First-principles data

formula, method, result
"B_Si defect at film site 7 of Si/a-Ti₀.₅₀Si₀.₅₀ interface sample 8 (coordination environment: 6 Ti, 2 Si)", "r2SCAN (VASP, relaxed)", segregation energy E_seg from the bulk -0.421 eV; change in electron Schottky barrier height -0.0719 eV; ΔV (doped − undoped) -7.78 Å3
"substitutional indium impurity at the amorphous-Ti₀.₃₃Si₀.₆₇-on-Si contact (sample 1, atomic plane 2, Si site 4, first shell of 1 Ti and 4 Si)", "PET-MAD (a learned potential, unrelaxed)", segregation energy E_seg from the bulk -0.495 eV
"S substituting for Si at site 18 (7 Ti and 2 Ge neighbors) in the film of an amorphous Ti₀.₅₀(Si,Ge)0.50 contact to Si₀.₅Ge₀.₅ (wide sample 4)", "r2SCAN (VASP, relaxed)", segregation energy E_seg from the bulk -2.54 eV; change in electron Schottky barrier height -0.0401 eV; ΔV (doped − undoped) 2.03 Å3
"Ga for Si in plane 2 (site 3, with 2 Ge and 2 Si as neighbours) at a contact of amorphous Ti0.50(Si,Ge)0.50 on Si0.5Ge0.5, wide sample 6", "r2SCAN (VASP, relaxed)", segregation energy E_seg from the bulk -0.277 eV; change in electron Schottky barrier height 0.186 eV; ΔV (doped − undoped) 0.0848 Å3